{"compound": "hexagonal BeO(10-10)/SnSe(010) [Cmcm] heterojunction", "method": "r2SCAN+rVV10 with HSE06 band edges", "band offset VBM(BeO) − VBM(SnSe) [eV]": -4.20, "band offset CBM(BeO) − CBM(SnSe) [eV]": 4.90}